Simulation summary

1. Co$_{2}$Ge (Pnma): PBE DOS near E$_{F}$ (about ±0.4 eV) 1.011 states/eV per atom, spin polarization ratio near the Fermi energy -17.55 %, maximum local spin moment 0.582 Bohr magnetons
2. RuGe2 (Cmce): LDA DOS near E$_{F}$ (about ±0.4 eV) 0.602 states/eV per atom